Calculated properties

compound, case, functional, remark, result
reaction RuCp2* → Ru(Cp)* + (Cp)* on Al-terminated RuAl(100) precovered with 5.0 C2H5 per nm², 1.61 nm² cell, harmonic transition-state theory on RPBE//rev-vdW-DF2, "a lower path may have been missed; DFT didn't follow the whole path; may be too fast, as any rise to the separated fragments isn't counted", "log₁₀ of the reaction probability per gas-surface collision at 300 °C, without blocking by the layer -46.3"
(2×1)-reconstructed Si(100) surface with one NH2/H pair on every dimer and all NH2 on the same side of the row, "etch step (*Si)2(*SiH)Si(NH2) + HCl(g) → (*Si)2SiCl(NH2) + *SiH2 (HCl breaking the Si-Si dimer bond), 1.18 nm² cell", r2SCAN+rVV10, not checked against measurements, product energy minus the sum of the isolated reactant energies -1.10 eV
"aqueous conversion of [RuO2(H2PO4)(OH)(H2O)] (trigonal bipyramidal, singlet, ligand bound by 1 phosphoryl O, protonated at phosphoryl O ×2) to [RuO2(H2PO4)(OH)(H2O)] (trigonal bipyramidal, triplet, ligand bound by 1 phosphoryl O, protonated at phosphoryl O ×2)", "ligand, in any protonation state: phosphate", ωB97M-V/SMD//B3LYP-D4 with 12 explicit outer waters and a learned potential's vibrations, "not checked against measurements; unsure by about 10 kJ/mol; a closed shell was kept, though an open one is lower", Gibbs energy change under standard-state conditions at 25 °C 1.0 kJ/mol
"indium gallium oxide (amorphous, 1 In per 2 Ga)", "O atom (bonded to 3 In; 3.46 Å from the defect) at an O vacancy (charge 0; the missing O was bonded to 3 Ga; nearest metals Ga at 1.5 Å, In at 2.2 Å, Ga at 2.8 Å, Ga at 2.9 Å and Ga at 3.4 Å)", DFT-r2SCAN, such values missed their lab check; a learned potential made the glass, C_Q (e²qQ/h) of ¹⁷O 5.50 MHz; quadrupolar asymmetry 0.86